Computed values

Calculations on Zn_Hf near the a-HfO2/a-InGa3Zn2O8 interface (layer: amorphous HfO2, distance from interface 2: 0.9 Å, bonded atoms: 6 O) with HSE06 (remark: one site in one model; shallow levels aren't counted; includes a wider rearrangement of the stack) yield a stable charge with the Fermi level at the VBM of amorphous InGa3Zn2O8 of 2 e and a stable charge with the Fermi level at the CBM of amorphous InGa3Zn2O8 of -2 e.